DFT results

Zn16Si6BPO40 (Cm), NM calculation by r2SCAN => calculated VBM–CBM gap 2.89 eV